Simulation summary

## monoclinic YSc5N6 (space group No. 12)
r2SCAN results
average distance between Sc and its 6 nearest neighbours: 2.278 Å

## monoclinic ScAl4InN6 (space group No. 8)
PBE results
average distance between Sc and its 6 nearest neighbours: 2.172 Å
average distance between Al and its 6 nearest neighbours: 2.117 Å

## triclinic Be4La2YScO10 (space group No. 1)
PBEsol results
average distance between Sc and its 6 nearest neighbours: 2.202 Å

## monoclinic Sc5InN6 (space group No. 12)
PBE results
average distance between Sc and its 6 nearest neighbours: 2.261 Å